| crystal | space group | case | method | remark | result |
|---|---|---|---|---|---|
| reaction Ru(CH2CHCHCH2)(PhEt)* → Ru(CH2CHCHCH)(PhEt)* + H* on Ru(0001) precovered with 1.3 PhEt per nm² | - | 1.59 nm² cell, PhEt: ethylbenzene | rev-vdW-DF2 | - | C-H bond length in the transition state (breaking bond) 1.49 angstrom; imaginary frequency of the transition state (magnitude, rigid slab) 753 cm-1; net charge on the adsorbate at the saddle point (Bader partitioning) -0.87 e; zero-point energy correction to the forward activation energy -0.24 eV |
| loss of neutral SH on electron ionization of gas-phase In(SH) to leave In⁺ and 2 free electrons | - | - | r2SCAN-D4//ωB97X-D3(BJ) | not checked against measurements | thermodynamic energy threshold E<sub>thr</sub> at 0 K 9.11 eV |
| Y<sub>2</sub>Ni<sub>2</sub>In intermetallic | #127 | r2SCAN structure | LAK | - | areal ballistic conductance for transport normal to the (001) plane 0.508 ×10¹⁵ S/m²; areal ballistic conductance for transport normal to the (100) plane 0.396 ×10¹⁵ S/m²; areal ballistic conductance for transport normal to the (110) plane 0.439 ×10¹⁵ S/m²; areal ballistic conductance for transport normal to the (101) plane 0.519 ×10¹⁵ S/m²; areal ballistic conductance for transport normal to the (111) plane 0.530 ×10¹⁵ S/m² |
| amorphous Si<sub>2</sub>N<sub>2</sub>O surface with 1.7 NH<sub>2</sub>/nm², 3.4 OH/nm² and 3.4 NH/nm² | - | etch step (*NH)2(*O)Si(OH) + HF(g) → (*NH)(*O)SiF(OH) + *NH2 (HF breaking the Si-N back bond), at the Si that starts bonded to O at 1.62, O at 1.66, N at 1.70 and N at 1.73 Å, whose 1.73 Å bond breaks, 1.18 nm² cell | HSE06-D3(BJ)//r2SCAN+rVV10 | one patch of a glass that a learned potential made; one site of one small amorphous model; the surface is metastable, as it has a lower form | computed band gap of the thin slab before the reaction step, including surface states 5.19 eV; highest occupied level of the slab relative to the vacuum level before reaction -6.25 eV; vacuum-aligned LUMO level of the starting slab -1.06 eV; computed energy gap E<sub>g</sub> of the thin slab with its surface states at the transition state 5.25 eV |